H2 adspecies on the Si termination of tetragonal WSi2(112)
functional: r²SCAN+rVV10//rev-vdW-DF2
remark: the same calculation in rev-vdW-DF2 missed its lab check on binding energies
G_ads (harmonic), 10 Pa, 200 °C: 0.62 eV
G_ads (harmonic), 10 Pa, 300 °C: 0.75 eV
G_ads (harmonic), 10 Pa, 400 °C: 0.88 eV

CH2CHCHO/Rh(111)
functional: optB88-vdW//rev-vdW-DF2
remark: the same calculation in rev-vdW-DF2 missed its lab check on binding energies
G_ads (harmonic), 10 Pa, 200 °C: -0.62 eV
G_ads (harmonic), 10 Pa, 300 °C: -0.33 eV
G_ads (harmonic), 10 Pa, 400 °C: -0.04 eV